* HfTaW2O8 (space group P-1): PBEsol density of states within about 0.4 eV of the Fermi energy 0.458 states/eV per atom
* β-MoB2, neutral B vacancy (VB) (site 1 of 2), 24-atom cell: r2SCAN density of states within about 0.4 eV of the Fermi energy 0.334 states/eV per atom
* AuCuSn2 (space group P-6m2), neutral Sn vacancy (VSn) (next to 6 Au), 32-atom cell: PBEsol density of states within about 0.4 eV of the Fermi energy 0.352 states/eV per atom
* Ba2CuHgS4 (space group P4/mmm), Bi substituting for Hg (BiHg), 1 in 4: PBEsol (remark: doubtful) density of states within about 0.4 eV of the Fermi energy 0.212 states/eV per atom
* NiSc (space group P4/mmm), Pt substituting for Ni (PtNi), under +3% of biaxial strain in the (001) plane, 25% Pt: rev-vdW-DF2 density of states within about 0.4 eV of the Fermi energy 0.702 states/eV per atom
* ZrTi2C3 (space group Immm): PBE density of states within about 0.4 eV of the Fermi energy 0.169 states/eV per atom, intraband plasma frequency ωp (isotropic average) 3.313 eV, bulk resistivity × MFP, directional mean 26.84 10⁻¹⁶ Ω m², excess enthalpy over a mechanical mixture of Fm-3m ZrC and Fm-3m TiC 67.25 meV/atom
* HfZrTi2VN5 (space group Imm2): PBEsol density of states within about 0.4 eV of the Fermi energy 0.506 states/eV per atom, spin polarization near the Fermi level 8.51 %, maximum site-projected spin moment 0.402 μ_B, excess enthalpy over a mechanical mixture of Imm2 Zr2Ti2VN5 and Imm2 Hf2Ti2VN5 -0.671 meV/atom
* ordered Ta0.6Nb0.4C (space group C2/m), neutral Ta on the Nb site (TaNb), 30-atom cell: PBE density of states within about 0.4 eV of the Fermi energy 0.320 states/eV per atom
* Fe2Ni3Zn (space group Pmmm): r²SCAN+rVV10 density of states within about 0.4 eV of the Fermi energy 0.611 states/eV per atom, spin polarization near the Fermi level -52.37 %, maximum site-projected spin moment 2.902 μ_B
* Nb2CuAl (space group Pmmm): MS2 density of states within about 0.4 eV of the Fermi energy 0.615 states/eV per atom
* PtNiSi2 (space group Pmc21), Pd substituting for Ni (PdNi), 1 in 8: AM05 density of states within about 0.4 eV of the Fermi energy 0.270 states/eV per atom
* Pd (space group Fm-3m), Au at a substitutional site (AuPd), 1 in 27: r2SCAN (remark: doubtful) density of states within about 0.4 eV of the Fermi energy 1.480 states/eV per atom
* LuLaTe6, Se substituting for Te (SeTe) (next to 1 La and 4 Lu) in a sheet, under +2.4% of biaxial strain in its plane, 16.7% Se: LDA+SOC (remark: doubtful) density of states within about 0.4 eV of the Fermi energy 0.310 states/eV per atom
* HfSnTe3S (space group Pm), neutral S-on-Sn antisite, 24-atom cell: LDA (remark: doubtful: the average over energy may be far from the value at the Fermi level itself, and can even change the other way) density of states within about 0.4 eV of the Fermi energy 0.295 states/eV per atom
* A15 Mo3Si (space group Pm-3n): PBEsol density of states within about 0.4 eV of the Fermi energy 0.505 states/eV per atom
* CoPtAl2 (space group P4/mmm), Mn substituting for Co (MnCo), 1 in 8: PBEsol density of states within about 0.4 eV of the Fermi energy 0.436 states/eV per atom, spin polarization near the Fermi level 9.51 %, total spin magnetic moment of the cell 4.252 μ_B, maximum site-projected spin moment 0.681 μ_B